Computed values

Q: What does HSE06 on r²SCAN geometries give for a Ga atom (bonded to 4 O; 3.02 Å from the defect) at an O vacancy holding one H (charge +1; as H on metal; the missing O was bonded to 2 In and 1 Ga; nearest metals Ga at 1.7 Å, In at 2.2 Å, In at 2.3 Å, Ga at 3.0 Å and Zn at 3.1 Å) in low-density amorphous InGaZnO4 (4.75 g/cm³) (remark: such values missed their lab check; a learned potential made the glass)?
A: The ⁷¹Ga NMR quadrupolar coupling parameter C_Q is 16.7 MHz.

Task: estimate the HSE result for Al at the Hf position adjacent to Al at the Hf position in monoclinic hafnium oxide (charge -1, spin 1/2, about C1 symmetry, nucleus: Hf with 7 O at 2.03 to 2.32 Å, 4.81 Å from the atom with the most spin) (remark: this charge is never the stable one).
Answer: Voronoi atomic spin population ρ 0.000 electrons

Task: estimate the harmonic transition-state theory on RPBE//rev-vdW-DF2 result for the reaction Rh(CH2CHCHCH2)(Cp)* → Rh(CH2CHCCH2)(Cp)* + H* on Rh(211) precovered with 7.9 O per nm² (supercell area of 1.78 nm²) (remark: the surface itself rearranges; the layer rearranges into a higher form than its reference, and a lower one may exist; may be too fast, as any rise to the separated fragments isn't counted).
Answer: log₁₀ of the reaction probability per gas-surface collision at 300 °C, without blocking by the layer -16.8

Q: What does HSE06 on r²SCAN geometries give for a Zn atom (bonded to 4 O; 2.20 Å from the defect) at interstitial H (charge -1; as a hydroxyl; nearest metals Zn at 2.2 Å, Zn at 2.4 Å, Ga at 2.4 Å, Zn at 2.7 Å and Zn at 2.8 Å) in amorphous oxide with a metal composition of In:Ga:Zn = 1:3:6 (remark: such values missed their lab check; a learned potential made the glass; metals trap two of the electrons, and in HSE06 such forms are almost never as stable as charge +1; includes a lasting rearrangement of the glass; the sign means little, as η is near 1)?
A: The QCC C_Q for Zn-67 is -18.4 MHz.

Q: What does LAK on r²SCAN geometries give for an O atom (bonded to 3 Ga; 3.44 Å from the defect) at an O vacancy (charge 0; the missing O was bonded to 3 Ga; nearest metals Ga at 1.4 Å, Ga at 1.6 Å, Ga at 2.6 Å, Ga at 3.3 Å and Ga at 3.3 Å) in a-Ga-Zn-O (cation ratio Ga:Zn = 5:1) (remark: such values missed their lab check; a learned potential made the glass; includes a lasting rearrangement of the glass)?
A: The C_Q(¹⁷O) is 3.92 MHz.

Task: estimate the PBE0-D3(BJ)//ωB97X-D3(BJ) result for the gas-phase ligand exchange Ga(CH3)3 + GeH4 → GaH(CH3)2 + GeH3CH3 (remark: not checked against measurements).
Answer: Δ‡H at 298 K (singlet PES, referenced to separated reactants) 121.2 kJ/mol

Task: estimate the DLPNO-CCSD(T)/CBS//B3LYP-D4 plus ωB97M-V/SMD solvation result for the aqueous-phase scission of the Si-O linkage by HF2⁻ in the Si(CH3)(OH)2-OSiH3 cluster representing an organosilicate low-κ dielectric (1 additional explicit water molecule(s), etchant 1 mol/L, associative pathway) (remark: this method missed its lab check; with so few waters the barrier may be far off).
Answer: maximum Gibbs energy rise from the reactants or any minimum to a later transition state at 25 °C 56.2 kJ/mol and log₁₀(k_TST/s⁻¹) per bond (25 °C, [etchant] = 1 M) 3.0

Task: estimate the r²SCAN result for an O atom (bonded to 3 In and 1 Ga; 3.12 Å from the defect) at interstitial H (charge -1; as H on metal; nearest metals In at 1.8 Å, In at 2.2 Å, Ga at 3.0 Å, Zn at 3.6 Å and In at 3.7 Å) in amorphous In-Ga-Zn oxide (In:Ga:Zn = 3:2:1) (remark: such values missed their lab check; a learned potential made the glass; usually not the lowest form at this charge; includes a lasting rearrangement of the glass).
Answer: C_Q(¹⁷O) -2.99 MHz and EFG asymmetry parameter η 0.56